Calculated properties

DFT-r2SCAN predicts that a Zn atom (neighbours O at 1.89, 1.91 and 1.93 Å; nearest metal In at 3.22 Å; 3.29 Å from the defect) at interstitial H (charge +1; as a hydroxyl; nearest metals Zn at 2.4 Å, Ga at 2.5 Å, Zn at 2.7 Å, Zn at 3.3 Å and Zn at 3.3 Å) in amorphous InGaZnO4 of low density (4.75 g/cm³) (remark: not checked against measurements; a learned potential made the glass; includes a lasting rearrangement of the glass; without the cell's charged background, about 0.2 eV higher per unit of positive charge; with the core hole its sign may differ) has an initial-state Zn 1s binding-energy shift (relative to its element's mean in the defect-free film) of 0.24 eV and an initial-state Zn 1s binding-energy shift (relative to the same atom without the defect) of 0.97 eV.